{"formula": "HfSn2S4Se2", "sg": "#156", "case": "neutral selenium-on-tin antisite (Se_Sn) (next to 3 S and 3 Se), 36-atom cell, from the pure elements", "xc": "PET-OMat-S (machine-learned potential)", "remark": "doubtful: it includes the strain energy of another functional's geometry", "formation energy [eV]": 1.7}
{"formula": "ZrTi3O8", "sg": "P2/m", "case": "neutral O vacancy (site 2 of 4), 48-atom cell, from the pure elements", "xc": "r2SCAN+rVV10", "formation energy [eV]": 5.3}